Computed values

Compound; Case; Functional; Remark; Solute segregation energy to the energetically preferred site from a substitutional site in bulk IrAl (negative if bound) [eV]
Cl on the Ir site at the coincidence interface between IrAl(110) and O-terminated α-quartz SiO2(0001); one solute atom per 1.27 nm², with SiO2 strained 1.4% and -0.6% to fit a 10:6 surface-cell match at 0° rotation; r²SCAN; "not checked against measurements; an idealized interface, with no sites tried inside the SiO2; the partner has distorted; the host has moments that may be an artifact; the solute relaxes over 1 Å off that site"; -5.60